DFT results

slab model of the monoclinic ZrO$_{2}$ ($\bar{1}$11) surface (P21/c, free-standing, 6 cation layers), with 2 H2O taken up on each face, doped with 2 Y for Zr and 1 O vacancy per 44 Å² cell, dopants in the middle layers
functional: PBEsol on r2SCAN+rVV10 geometries
remark: not checked against measurements; sensitive to the arrangement of H
magnitude of the doping-induced change in the vacuum-level step: 0.39 eV

free-standing ZrO$_{2}$ slab (parent phase: tetragonal P42/nmc, orientation: (101), cation layers: 6), indexed on a 3.6 × 3.6 × 5.2 Å cell, with 2 H2O taken up on each face, doped with 1 La for Zr and 1 interstitial H per 45 Å² cell, dopants in the middle layers
functional: r2SCAN+rVV10
remark: not checked against measurements; sensitive to the arrangement of H
magnitude of the doping-induced change in the vacuum-level step: 0.59 eV